DFT results

C₁₀H₂₄N₂NiO₆ [#5] (2 GPa) was studied in HSE06, where its net spin moment equals 0.0 μB/atom.

Cu6Fe2SnS8 [P-4m2] was studied in HSE06 (remark: not the ground state), where its net spin moment equals 0.5 μB/atom.